PET-OMAD-S (machine-learned potential) gives V4ZnC2P (P-6m2) an energy of formation of -0.61 eV per atom.
GW (G0W0@r2SCAN) gives indium gallium aluminum arsenide (In3Ga2AlAs6) (C222) a calculated band gap of 0.94 eV.
r²SCAN predicts that HfTa2N (P4/nmm) has a resistivity at 300 K of 34.3 μΩ cm.
r²SCAN gives PbSn4SeTe4 (I4mm) a lowest optical phonon at the zone centre (negative if imaginary) of -78.76 cm⁻¹.
rVV10 gives Pb2As2STe4 (R3m) (remark: doubtful: the gap is so narrow that the bands may be inverted) a hole mass (harmonic mean over directions) of 0.216 m_e.
MACE-MPA-0 (machine-learned potential) predicts that Au2HgGeS2Te2 (Fmm2) has an energy of formation of -0.08 eV per atom.
PBEsol predicts that ordered In0.5Ga0.5Sb (P4/nmm) (remark: doubtful: the cell is unstable against strain in DFT) has an elastic constant C11 of 40.60 GPa, an elastic constant C12 of 59.34 GPa, an elastic constant C13 of 34.24 GPa, an elastic constant C33 of 84.43 GPa and an elastic constant C44 of 14.36 GPa.
optPBE-vdW predicts that Cd5Ag (P4/mmm) has a density of states within about 0.2 eV of the Fermi level of 0.417 states/eV per atom.
PBEsol predicts that ilmenite cadmium metastannate (R-3) has an energy of formation of -1.50 eV per atom.
HISS predicts that AlB2 (aluminum diboride) (P6/mmm) (+1% uniaxial strain along [0001], other dimensions held) has a calculated band gap of 0.00 eV.
PET-OMat-S (machine-learned potential) predicts that BaIr2Ni (R3m) has an elastic constant C44 of 10.77 GPa and a Poisson's ratio (Hill average) of 0.321.
LC-ωPBE predicts that Tl2SBr2Cl4 (I4/mmm) has a volume of 27.9 Å³ per atom.
RS-DDH predicts that ordered In0.4Ga0.2Al0.4P (I-4m2) (+0.75% shear strain between [110] and [001]) has a calculated band gap of 2.19 eV.
PBEsol gives Li6InSn (P-6m2) (on the lattice of Mg6InSn) a resistivity from phonons at 300 K (in the basal plane) of 63.90 μΩ cm, a resistivity from phonons at 300 K (along c) of 45.68 μΩ cm, an electron-phonon coupling constant λ of 0.907 and an electrons' mean free path at 300 K of 3.327 nm.
LDA gives RuPt2Al4 (R-3m) (+2% uniaxial strain along [0001], other dimensions held) a density of states within about 0.2 eV of the Fermi level of 0.260 states/eV per atom.
MS-B86bl gives zirconium tantalum titanium germanide (Zr4Ta3TiGe4) (I-42m) a volume of 18.4 Å³ per atom.